First-principles data

Q: What does r²SCAN+rVV10 give for a free-standing (110) slab of tetragonal (P42/nmc) ZrO$_2$ with 12 cation layers (clean slab, indexed to a 3.6 × 3.6 × 5.2 Å bulk cell) (remark: not checked against measurements; it may have no barrier to the lower form; only metastable)?
A: The vertical distance from cation layer 1 to cation layer 2, counted from the surface and averaged over the upper and lower faces is 2.670 Å, the vertical distance from cation layer 2 to cation layer 3, counted from the surface and averaged over the upper and lower faces is 2.586 Å, the vertical distance from cation layer 3 to cation layer 4, counted from the surface and averaged over the upper and lower faces is 2.565 Å, the vertical distance from cation layer 4 to cation layer 5, counted from the surface and averaged over the upper and lower faces is 2.554 Å, the vertical distance from cation layer 5 to cation layer 6, counted from the surface and averaged over the upper and lower faces is 2.546 Å and the vertical distance from cation layer 6 to cation layer 7, counted from the surface and averaged over the upper and lower faces is 2.544 Å.

Q: What does RPBE//rev-vdW-DF2 give for BH$_3$* on Ru(10$\bar{1}$5) (remark: the same calculation in rev-vdW-DF2 missed its lab check on binding energies)?
A: The harmonic free energy of adsorption at 10 Pa and 200 °C is -1.17 eV, the harmonic free energy of adsorption at 10 Pa and 300 °C is -0.92 eV and the harmonic free energy of adsorption at 10 Pa and 400 °C is -0.68 eV.

Task: estimate the HISS result for a near-interface N dangling bond back-bonded to three Ga atoms in Al$_2$O$_3$/GaN(0001) (1.1 Å into the GaN from interface 2, the N face, (000-1), of GaN against Al2O3, total charge +1, reaction: among the atoms of N-H + H on an anion, a step that breaks N-H, Al-O, Al-O, Al-O and O-H and forms N-H, Al-O, O-Al, Al-O and O-H) (remark: one path at one site in one model; not checked against measurements).
Answer: energy of reaction (final minus initial state) -0.27 eV

Q: What does r2SCAN give for O interstitial in amorphous In-Ga-Zn-O (In:Ga:Zn = 2:1:1) (at a site where it rests at charge 0 as a peroxide ion, with O bonded to In at 2.25 Å, In at 2.38 Å, In at 2.43 Å, and O bonded to In at 2.27 Å, Ga at 2.34 Å, In at 2.47 Å, Fermi level at the conduction band minimum, against ½O2) (remark: a learned potential made the glass; not checked against measurements, and a related check on crystals missed; one site in one model; includes a lasting rearrangement of the glass)?
A: The formation energy at charge -2 is -0.70 eV.

Q: What does RPBE//r²SCAN+rVV10 give for Ge(100) slab with Cl surface coverage of 4.7 atoms per square nanometre, built from the bare p(2×2) surface with buckled dimers (1.28 nm² supercell) (remark: r2SCAN+rVV10 missed its lab check on level shifts)?
A: The change in the vacuum level from the unmodified surface, with potentials aligned deep in the slab is 1.21 eV.

Q: What does HSE06 on r²SCAN geometries give for an O atom (bonded to 2 In and 2 Zn; 3.29 Å from the defect) at interstitial H (charge -1; as a hydroxyl; nearest metals Ga at 2.4 Å, Zn at 2.5 Å, In at 2.5 Å, Zn at 3.0 Å and In at 3.0 Å) in a-InGaZnO$_4$ at a low density of 4.75 g/cm³ (remark: such values missed their lab check; a learned potential made the glass; it may ionize in a larger cell; metals trap two of the electrons, and in HSE06 such forms are almost never as stable as charge +1)?
A: The electric quadrupole coupling constant C_Q of the O-17 nucleus is 2.98 MHz.

Q: What does LAK on r²SCAN geometries give for an H atom (of a hydroxyl; nearest O at 0.971 and 2.51 Å; its O has In at 2.17 Å (which has 5 O), In at 2.20 Å (6 O), In at 2.31 Å (6 O)) at interstitial H (charge -1; as a hydroxyl; nearest metals In at 2.5 Å, In at 2.6 Å, In at 2.8 Å, In at 2.8 Å and Zn at 3.4 Å) in amorphous indium gallium zinc oxide with an atomic ratio of In:Ga:Zn = 10:1:1 (remark: such values missed their lab check, which had only other elements; a learned potential made the glass; it may ionize in a larger cell; metals trap two of the electrons, and in HSE06 such forms are almost never as stable as charge +1)?
A: The C_Q(²H) is 0.286 MHz and the electric field gradient asymmetry parameter is 0.01.

Q: What does PBEsol give for tetragonal (P42/nmc) ZrO2 with Er on 6.25% of the cation sites and compensating vacancies on 1.56% of the O sites (clamped to the polar phase's (001) plane at -2% biaxial strain, in its own lowest orientation, one quasi-random Zr30Er2O63 cell) (remark: not checked against measurements)?
A: The average high-frequency dielectric constant ε$_∞$ is 5.52.

Task: estimate the r²SCAN+rVV10 result for the etch step (*O)SiF3 + PF3(g) → *OPF2 + SiF4(g) (PF3 breaking the last Si-O back bond; once the site has reacted with 2 HF) on noncrystalline SiO$_2$ surface with 4.1 OH per 100 Å² (Si site with initial Si-F bond lengths of 1.56, 1.57 and 1.57 Å and Si-O of 1.60 Å, cleavage of the 1.60 Å bond, 1.45 nm² surface cell) (remark: one patch of a glass that a learned potential made; one site of one small amorphous model; the surface is metastable, as it has a lower form).
Answer: barrier ZPE correction (referenced to the adsorbed initial state) -0.02 eV, transition-state ZPVE relative to that of the separated reactants 0.01 eV, ZPE correction to the reactant adsorption energy 0.02 eV and zero-point energy correction to the reaction energy from separated reactants to separated products 0.00 eV

Q: What does transition-state theory on r²SCAN+rVV10 give for the reaction O-H* + HfCpCl3 → O-HfCl3* + CpH (HfCpCl3 = trichloro(cyclopentadienyl)hafnium) on TiN(111), with a full layer of O in the places of the next N, and H on one O in three (0.93 nm² cell, gas at 10 Pa) (remark: this method missed its lab check on sticking probabilities; with estimated vibrations)?
A: The lg(r$_{net}$ / s⁻¹) per site, competing pathways excluded, T = 150 °C is -2.4, the lg(r$_{net}$ / s⁻¹) per site, competing pathways excluded, T = 250 °C is -2.3, the lg(r$_{net}$ / s⁻¹) per site, competing pathways excluded, T = 350 °C is -2.2 and the lg(r$_{net}$ / s⁻¹) per site, competing pathways excluded, T = 450 °C is -2.2.

Task: estimate the LDA result for Ba-doped monoclinic ZrO$_2$ (P21/c) with Ba on 6.25% of cation sites and charge-compensating vacancies on 3.12% of O sites (in-plane lattice fixed to the polar phase's (111) plane at -2% biaxial strain, most stable orientation of this phase, one Zr$_{30}$Ba$_2$O$_{62}$ special quasirandom structure) (remark: not checked against measurements).
Answer: smallest of the three pseudocubic lattice parameters 5.080 Å, intermediate pseudocubic lattice constant 5.117 Å and longest pseudocubic lattice constant 5.266 Å

Q: What does r²SCAN+rVV10 give for hydroxylated monoclinic HfO2(-111), with 2.3 terminal OH and 2.3 bridging OH per nm², after adsorbing 4.6 HF per nm² (1.31 nm² cell) (remark: a rebuilt layer, which a real surface needn't reach)?
A: The q_O from Bader analysis before modification, averaged over surface O that will bond to 1 added H is -1.29 e, the average Bader charge on surface O atoms with 1 added H, after surface modification is -1.23 e, the pre-modification average O–Hf back-bond distance (bonds that remain unbroken) at surface O sites that bind 1 added H is 2.123 Å and the avg. O-Hf back bond length, modified surface, intact bonds, surface O with 1 added H is 2.284 Å.

Q: What does PBEsol give for wurtzite Al0.75Sc0.25N with Ge on 12.5% of the cation sites and compensating vacancies on 4.17% of the cation sites (stress-free, one quasi-random Al28Sc12Ge6N48 cell)?
A: The static dielectric constant perpendicular to c at fixed strain is 10.11 and the ε$_{zz}$ (static, z ∥ c) at constant strain is 15.27.

Q: What does LAK on r²SCAN geometries give for a Zn atom (bonded to 4 O; 2.77 Å from the defect) at interstitial H (charge +1; as a hydroxyl; nearest metals Zn at 2.4 Å, Zn at 2.6 Å, Zn at 2.6 Å, In at 2.7 Å and Zn at 2.8 Å) in a-InZnO (In:Zn = 1:2) (remark: such values missed their lab check; a learned potential made the glass)?
A: The ⁶⁷Zn NQCC (C_Q) is 29.7 MHz.

Q: What does r2SCAN give for cleavage along the (0001) plane of trigonal La$_2$O$_3$ (P$\bar{3}$m1) (A-type structure, cut between atomic planes 1.79 Å apart, with O outermost on both sides)?
A: The rigid decohesion energy at an opening of 1.4 Å is 1.321 J/m2, the rigid decohesion energy at an opening of 1.9 Å is 1.489 J/m2, the rigid decohesion energy at an opening of 2.6 Å is 1.583 J/m2, the rigid decohesion energy at an opening of 3.6 Å is 1.617 J/m2 and the unrelaxed cleavage energy at full separation is 1.623 J/m2.

Task: estimate the RPBE//r²SCAN+rVV10 result for the reaction H* + H* → H2(g) (recombinative desorption) at two neighbouring rebonded atoms at a step's foot (Si-H and Si-H) on otherwise clean Si(001)-2×1 with rebonded SB steps (4.73 nm² cell) (remark: r2SCAN+rVV10 missed its lab check on barriers; a structure isn't fully relaxed; its electronic state is in doubt; no saddle was found; other bonds change too; the steps were kept buckled, though a level form with spins is lower in some methods).
Answer: activation energy 1.86 eV

Task: estimate the RPBE result for a •N=Si2 center near the Si$_3$N$_4$ interface with polar GaN surfaces (2.4 Å into the amorphous Si3N4 from interface 2, the N face, (000-1), of GaN against Si3N4, total charge 0, reaction: N• + H2 → N-H + H) (remark: one path at one site in one model; the released atom ends up bonded, not free; not checked against measurements).
Answer: E$_a$ (forward) 0.85 eV

Task: estimate the optB88-vdW//rev-vdW-DF2 result for the reaction CC(CF3)O* → CF3CO* + C* on Ir(111) (remark: not checked against measurements).
Answer: reaction energy with each species adsorbed separately -0.13 eV

Q: What does rev-vdW-DF2 give for CH3F adsorbed on bare Cu(111) (coverage 1.14 per nm², intact) (remark: the same calculation in r2SCAN+rVV10 missed its lab check)?
A: The adsorption energy (negative if bound) is -0.19 eV.

Q: What does r2SCAN give for nitrogen at a Σ3 (112)[1$\bar{1}$0] symmetrical tilt grain boundary in face-centered cubic rhodium (at interstitial sites, 2.83 atoms nm⁻² of solute) (remark: the solute changed the boundary's structure)?
A: The minimum N-Rh distance is 1.98 Å, the Bader charge of the N solute is -0.85 e and the solute-induced expansion normal to the boundary (relative to the clean boundary) is 0.18 Å.

Task: estimate the PBEsol result for Gd-doped zinc-blende Al$_{0.75}$Sc$_{0.25}$N (2.08% of cations replaced) (fully relaxed Al$_{35}$Sc$_{12}$GdN$_{48}$ supercell, one special quasi-random structure) (remark: the same calculation in HSE06 missed its lab check; 4f levels left out).
Answer: calculated energy gap (counting any defect levels) 2.71 eV

Task: estimate the HSE06 result for a Ce dopant on an Al site (Ce$_{\mathrm{Al}}$) in wurtzite AlN (remark: less sure for a partly filled d or f shell; the host's gap may be too narrow; not checked against measurements).
Answer: (+1/0) CTL above the VBM 2.52 eV and (+1/0) CTL below the CBM 3.08 eV

Q: What does B2GP-PLYP-D3(BJ)//ωB97X-D3(BJ) give for the reaction InCl$_2$(OH$_2$)(g) + e⁻ → InCl$_2$⁻(g) + H$_2$O⁺(g) + e⁻ (remark: not checked against measurements)?
A: The thermochemical threshold at 0 K is 9.72 eV.

Task: estimate the LDA on r²SCAN+rVV10 geometries result for a free-standing (001) film of 6 cation layers cut from tetragonal (P42/nmc) Hf0.5Zr0.5O2 (indexed on a 3.6 × 3.6 × 5.2 Å cell, Hf and Zr in alternate planes, with 1 × (O replaced by NH) on each face per 26 Å² cell) (remark: not checked against measurements; sensitive to the arrangement of H).
Answer: magnitude of the vacuum-level step across the film 0.00 eV

Q: What does r2SCAN give for an O atom (bonded to 1 In and 3 Zn at 1.92 to 2.27 Å) in amorphous indium gallium zinc oxide with an atomic ratio of In:Ga:Zn = 2:1:3 (sample 1, generated by quenching, no defect introduced) (remark: such values missed their lab check; a learned potential made the glass)?
A: The electric quadrupole coupling constant C_Q of the O-17 nucleus is -1.58 MHz and the electric field gradient asymmetry parameter is 0.70.

Task: estimate the HSE06 result for a N dopant on an O site (N$_{\mathrm{O}}$) in bixbyite In$_2$O$_3$ (most stable configuration of each charge state) (remark: not checked against measurements).
Answer: formation enthalpy change ΔH$_f$ of the defect (q = -1, E$_F$ = E$_{VBM}$) at -1.5% hydrostatic volumetric strain 55 meV, formation enthalpy change ΔH$_f$ of the defect (q = -1, E$_F$ = E$_{VBM}$) at +1.5% hydrostatic volumetric strain -55 meV, strain-induced change in formation energy of the defect in charge state -1 with the Fermi level at the valence band maximum, most favourable orientation, (001) biaxial strain of -2% 30 meV, strain-induced change in formation energy of the defect in charge state -1 with the Fermi level at the valence band maximum, most favourable orientation, (001) biaxial strain of +2% -111 meV, change in defect formation energy at -1% strain under uniaxial stress along [110] for charge state -1, most favorable orientation, Fermi level at the VBM 4 meV and change in defect formation energy at +1% strain under uniaxial stress along [110] for charge state -1, most favorable orientation, Fermi level at the VBM -22 meV

Task: estimate the transition-state theory on optB88-vdW//r²SCAN+rVV10 result for the reaction Hf(NEtMe)4 → Hf(NEtMe)3* + NEtMe* (Hf(NEtMe)4 = tetrakis(ethylmethylamido)hafnium) at a full inhibitor layer of pyridine (bound by pyridine → C5H4N* + ½ H2; 4.7 per nm²) on clean W(110) surface (10 Pa gas pressure, 1.48 nm² cell) (remark: not checked against measurements; from a constrained structure, not a true saddle; the final products' energy is unknown; the inhibitors move aside, over an unknown barrier; with estimated vibrations).
Answer: lg(r$_{net}$ / s⁻¹) per site, competing pathways excluded, T = 150 °C -63.5, lg(r$_{net}$ / s⁻¹) per site, competing pathways excluded, T = 250 °C -52.7 and lg(r$_{net}$ / s⁻¹) per site, competing pathways excluded, T = 350 °C -45.3

Q: What does r²SCAN+rVV10 give for Hf$_{0.5}$Zr$_{0.5}$O$_2$, tetragonal, S.G. P42/nmc, 9.38% of cation sites occupied by Ce (fully relaxed Zr$_{15}$Hf$_{14}$Ce$_3$O$_{64}$ supercell, one special quasi-random structure)?
A: The ECN(O) is 3.4 and the mean bond length at O sites is 2.164 Å.

Task: estimate the optB88-vdW//rev-vdW-DF2 result for c-[C(CHCH)CHCHCHCHCH]* + O* → c-[C(CHC)CHCHCHCHCH]* + OH* on Mo(111) (remark: not checked against measurements).
Answer: reaction energy with each species adsorbed separately 0.01 eV

Task: estimate the PBEsol ΔSCF on r²SCAN+rVV10 geometries result for an O atom (bonded to S; one of 2 alike) of gaseous methanesulfonic acid (MeSO3H) (isolated-molecule calculation).
Answer: O 1s core ionization energy (vacuum-level reference, calibrated using one measured peak) 538.47 eV and O 1s BE shift from O with 2 bonded H neighbors in H$_2$O vapor -1.43 eV

Task: estimate the ωB97M-V/C-PCM//B3LYP-D4 result for water-induced B–N bond scission in aqueous B(OH)$_2$-NHSiH$_3$ (a molecular model of SiBN) (alternative associative route rather than the lowest found, in neat water with 3 additional explicit waters) (remark: this method missed its lab check).
Answer: ΔG‡(25 °C, largest rise from reactants or any earlier minimum) 92.9 kJ mol⁻¹

Task: estimate the ωB97X-D3(BJ) result for gaseous Si(NMe2)(OMe)3⁺ (doublet, cation of: (dimethylamino)trimethoxysilane).
Answer: Si–N interatomic distance 1.838 Å, Si(center)–O(ligand) distance 1.596 Å, min ∠N-Si-O 100 °, maximum N-Si-O angle 105 °, smallest O–Si–O bond angle 112 ° and largest O–Si–O bond angle 118 °